First-principles data

Within r2SCAN+rVV10, the band of the Hf-N stretch of N bonded to two C and Hf (mixed with the rock of CH3 bonded to N; one mode per cell) at the reacting site after the step O-H* + HfCp(NMe2)3 → O-Hf(C5H5)(NMe2)2* + HNMe2 on α-cristobalite SiO2(101) with 4.9 single silanols per nm² (1.6 nm² cell) (remark: the product may have lower forms) is found to have a mean length of the bonds involved in the stretch of 2.011 Å, a Cartesian force constant of the bonded pair projected onto the bond axis of 19.5 eV/Å² and a participation of the named motion in the band of 43 %.
The band of the Ge-Cl stretch of Cl bonded to Ge (one mode per cell) at the reacting site before the step Cl* + H* → HCl(g) (with one atom from each of two neighbouring top atoms that aren't dimerised (GeH-Cl and GeH-H); each site atom also has an outer H) on Si(001)-2×1 with all other surface sites capped by H (supercell cross-section 2.4 nm²) was studied in rev-vdW-DF2, where its mean length of the bonds involved in the stretch equals 2.206 Å.